{"formula": "Nb₃Rh₂Pb₂", "sg": "I4/mmm", "xc": "r²SCAN+rVV10", "V/N [Å³/atom]": 19.9}
{"formula": "CaNi₄In(100) slab", "sg": "F4̄3m", "xc": "r2SCAN meta-GGA", "work function [eV]": 2.85}
{"formula": "CuI:Li ([Li] = 10^15.1 cm⁻³, growth temperature 200 °C, anion share 1)", "xc": "HSE (33% exact exchange) defect energies in mass action", "remark": "an upper limit", "common logarithm of the compensating charge per cubic centimetre": 12}
{"formula": "LiMgPd", "sg": "P4mm", "xc": "r2SCAN meta-GGA", "V/N [Å³/atom]": 16.4}
{"formula": "Na17CaDy7Cl40", "sg": "P1", "xc": "r²SCAN+rVV10", "remark": "4f moments left out", "net magnetization [μB/atom]": 0.00}
{"formula": "Ac₂Rh₅B₄", "sg": "Fmmm", "xc": "r2SCAN meta-GGA", "formation energy [eV atom⁻¹]": -0.69}
{"formula": "K₂ZrF₆", "sg": "C2/c", "xc": "r2SCAN meta-GGA", "theoretical minimum direct band gap [eV]": 6.44}
{"formula": "Sn dopant in Al₄₂Ga₆N₄₈ under an applied strain of +1.5%", "xc": "r²SCAN (Freysoldt)", "depth of the (+/−) charge transition level [eV]": 0.474, "correlation energy (U) [eV]": -0.210, "E_opt [eV]": 1.63}